| compound | space group | case | method | result |
|---|---|---|---|---|
| lithium aluminum nitride (Li3AlN2) | Ia-3, no. 206 | mobile holes (h⁺) | HSE06 + spin-orbit coupling | Seebeck coefficient at 600 K and a carrier concentration of 1e+18 cm⁻³ 798 μV K⁻¹; Seebeck coefficient at 600 K and a carrier concentration of 1e+19 cm⁻³ 600 μV K⁻¹; Seebeck coefficient at 600 K and a carrier concentration of 1e+20 cm⁻³ 402 μV K⁻¹; Seebeck coefficient at 600 K and a carrier concentration of 1e+21 cm⁻³ 203 μV K⁻¹ |
| Na2TeO4 | Pbcn | - | DFT-r2SCAN | r.m.s. amplitude of vibration of oxygen parallel to the a axis at 298 K 0.104 Å; √⟨u_b²⟩ of O at 298 K 0.098 Å; rms vibrational amplitude of oxygen in the c direction at 298 K 0.090 Å |